formula; space group; functional; volume per atom [Å3/atom]
Ba3Lu3H2O6F; C2; DFT-r2SCAN; 16